intergranular diffusion of Si along the Σ9 (221)[1-10] symmetric tilt boundary in fcc Al was studied in RPBE (remark: the same calculation in r2SCAN missed its lab check), where its energy barrier for migration along [1-10] of the pair formed by Si on an Al site and an Al vacancy equals 0.31 eV, its energy barrier for migration along [11-4] of the pair formed by Si on an Al site and an Al vacancy equals 0.56 eV, its Em^[1-10] (Si interstitial/interstitialcy) equals 0.43 eV and its Em^[11-4] (Si interstitial/interstitialcy) equals 0.76 eV.